crystal  space group  case  method  remark  result
Al₃Ir  P6₃/mmc  antisite mixing between the sublattices, LRO parameter 0.00, ordered = 1, random = 0  r²SCAN on PBEsol geometries  the perfect host distorts too; the lattice partly rebuilt itself on relaxing; a cell changed shape, which a film might not allow; not fully relaxed  g(E_F), electronic density of states per atom at the Fermi level 0.27 states/(eV atom); ΔE per atom with respect to the ideal crystal 0.252 eV per atom
single Mo adatom on a coherently strained Ta bilayer on a substrate of W(110)  -  -  PBEsol  not checked against measurements; the added element's arrangement is assumed  adatom migration barrier for hopping in the most favorable direction 0.487 eV
O3 adsorbed on bare Cu2O(111)  -  coverage 0.81 per nm², intact  r²SCAN+rVV10  the gap nearly closes, so it's sensitive to the cell and method; distant slab atoms move, so it may depend on the cell's size; the surface is metastable, as it has a lower form  distortion energy of the surface on adsorption 0.48 eV; ΔE_def of the adsorbate 0.78 eV; adsorbate-surface interaction energy E_int at the adsorbed geometry -3.94 eV; non-local van der Waals contribution to the adsorption energy -0.22 eV; adsorption-induced change in zero-point energy 0.04 eV; maximum harmonic frequency of the adsorbate 939 1/cm
polar orthorhombic (Pca21) ZrO₂ with Sc on 9.38% of the cation sites and V on 9.38% of the cation sites  -  0 GPa, Zr₂₆Sc₃V₃O₆₄ quasirandom supercell, single configuration  r²SCAN+rVV10  linear only in small fields  average clamped static dielectric constant 33.3; κ along the long axis a (static, fixed strain) 29.8; static relative permittivity ε_r along the b axis at constant strain 33.0; static relative permittivity ε_r along the polar c-axis at constant strain 37.0
Ti-doped monoclinic HfO₂ (P21/c) with 9.38% of cation sites substituted  -  0 GPa, Hf₂₉Ti₃O₆₄ quasirandom supercell, single configuration  HSE06  not checked against measurements  tr(ε_∞)/3 4.40
gaseous SnOCl2  -  name: dichlorooxotin  binary-encounter-Bethe (BEB) theory on Hartree-Fock orbitals with an ωB97M-V threshold  not checked against measurements  electron energy at the ionization cross section maximum 74 eV
the Σ39 (752)[-111] symmetric tilt grain boundary in bcc Nb  -  -  r2SCAN  -  distance from the centre of the largest interstitial void to the nearest atomic nucleus 2.06 Å
gas-phase dissociative electron attachment e⁻ + IrMe(CO)4 → Ir(CO)4⁻ + CH3  -  -  ωB97M-V//ωB97X-D3(BJ)  not checked against measurements  thermodynamic threshold energy at 0 K -0.43 eV
hydroxylated ZrO₂(1̄11) in the monoclinic phase, with 4.5 bridging OH/nm²  -  dicarbonyl(methylcyclopentadienyl)(nitrosyl)molybdenum adsorbed, simulation cell cross-section 1.33 nm²  ωB97M-V//r²SCAN+rVV10  not checked against measurements  molecular adsorption energy (negative if bound) -1.18 eV
surface-bound NH₃ on the mixed Si/Ti-terminated (0001) plane of Ti₅Si₃  -  cell cross-section 1.44 nm^2  RPBE//rev-vdW-DF2  not checked against measurements; its magnetic state may differ from rev-vdW-DF2's  average adsorption energy per adsorbate at a coverage of 6.3 nm⁻² (negative if bound) -0.44 eV
pristine TiN(100)  -  WF6 adsorbed on a full inhibitor layer of acetic acid (bound by AcOH → C2H3O2* + ½ H2; 5.6 per nm²), simulation cell cross-section 1.78 nm²  rev-vdW-DF2//r²SCAN+rVV10  not checked against measurements; its electronic state is in doubt; the adsorbed precursor is ionized, so this holds only at about one per cell  molecular adsorption energy (negative if bound) -0.82 eV
an adlayer of Cp on Rh(211)  -  1.78 nm² cell  rev-vdW-DF2  not checked against measurements; a forced packing, past saturation  ΔE_f per adsorbate at 5.1 nm^-2 vs. CH₄(g) and H₂(g), mean 5.10 eV
amorphous Ga-Zn oxide (Ga:Zn = 1:1)  -  O atom (bonded to 2 Ga and 2 Zn; to 2 Ga and 1 Zn without the defect; 2.82 Å from the defect) at an O vacancy (charge +2; the missing O was bonded to 1 Ga and 3 Zn; nearest metals Zn at 2.0 Å, Zn at 2.3 Å, Zn at 2.5 Å, Ga at 3.2 Å and Ga at 3.2 Å)  r2SCAN  such values missed their lab check; a learned potential made the glass; includes a lasting rearrangement of the glass  ¹⁷O quadrupolar coupling constant C_Q -3.66 MHz; η (EFG) 0.85
ordered In₀.₇₅Al₀.₂₅As  P4̄3m  Fe_Al defect, alloy with an ordered atomic arrangement  r²SCAN+rVV10  -  number of unpaired electrons in the 0 charge state 5; number of unpaired electrons in the -1 charge state 4; local magnetic moment on the Fe atom in charge state 0, within its PAW sphere 3.58 μB; local magnetic moment on the Fe atom in charge state -1, within its PAW sphere 3.28 μB
HfO2  Pca21  vacancy of O, on the O site with 4 Hf neighbours at a mean 2.18 Å, net spin 0 μB at charge +2 and 1 μB at charge +1, in a metastable form at charge +1  HISS  from an extrapolated curve; such barriers missed their lab check, and real ones can be far lower  ΔE_b for electron capture, q = +2 (classical, from potential energy curves along the configuration coordinate) 0.17 eV
Si₂N₂O on Si(001)  -  Si dangling bond (backed by three Si, a centre of the Pb family) near the interface, 0.8 Å into the Si from interface 1, total charge 0, reaction: Si-H → bare Si + H in a nearby bond  r2SCAN  one path at one site in one model; more than one step, with one saddle converged; the same calculation in HSE06 missed its lab check  forward barrier height 2.62 eV; backward barrier 0.87 eV